Calculated properties

With r2SCAN meta-GGA, we obtain for Ti2V3C4 (titanium vanadium carbide) (space group C2/m) an interband ε2 (0.5 eV) of 58, an interband ε2 (0.75 eV) of 42, an interband ε2 (1 eV) of 35, an interband ε2 (1.25 eV) of 31, an interband ε2 (1.5 eV) of 24 and an interband ε2 (2 eV) of 18.
With r2SCAN meta-GGA, we obtain for Zr2Pd3Ag (space group P4mm) an interband ε2 (0.5 eV) of 32, an interband ε2 (0.75 eV) of 23, an interband ε2 (1 eV) of 23, an interband ε2 (1.25 eV) of 14, an interband ε2 (1.5 eV) of 10 and an interband ε2 (2 eV) of 12.
With r2SCAN meta-GGA, we obtain for perovskite-type LaRh3B an interband ε2 (0.5 eV) of 16, an interband ε2 (0.75 eV) of 14, an interband ε2 (1 eV) of 9.9, an interband ε2 (1.25 eV) of 13, an interband ε2 (1.5 eV) of 16 and an interband ε2 (2 eV) of 28.
Calculations on LaMg8Cu4 intermetallic (space group I4/mmm) with r2SCAN meta-GGA yield an interband ε2 (0.5 eV) of 151, an interband ε2 (0.75 eV) of 70, an interband ε2 (1 eV) of 41, an interband ε2 (1.25 eV) of 25, an interband ε2 (1.5 eV) of 21 and an interband ε2 (2 eV) of 18.
With r2SCAN meta-GGA, we obtain for Au2HfAl intermetallic (space group P6_3/mmc) an interband ε2 (0.5 eV) of 21, an interband ε2 (0.75 eV) of 13, an interband ε2 (1 eV) of 18, an interband ε2 (1.25 eV) of 25, an interband ε2 (1.5 eV) of 30 and an interband ε2 (2 eV) of 17.
With r2SCAN meta-GGA, we obtain for ThCoGe (thorium cobalt germanide) (space group Cmcm) an interband ε2 (3 eV) of 15 and an interband ε2 (5 eV) of 8.8.
With r2SCAN meta-GGA, we obtain for YZr2Rh2 (space group I4/mmm) an interband ε2 (0.5 eV) of 55, an interband ε2 (0.75 eV) of 28, an interband ε2 (1 eV) of 23, an interband ε2 (1.25 eV) of 25, an interband ε2 (1.5 eV) of 19 and an interband ε2 (2 eV) of 20.
With r2SCAN meta-GGA, we obtain for ordered Hf0.6Zr0.4 (space group Cmcm) an interband ε2 (3 eV) of 18 and an interband ε2 (5 eV) of 6.9.